Q: What does vdW-DF3-opt2 give for orthorhombic hafnia (Pca2$_1$, no. 29) ([001] axis strained uniaxially by -1.5%)?
A: The theoretical band gap is 4.4 eV.
As measured, unstrained HfO2 (phase not stated) has a band gap of 5.6 eV.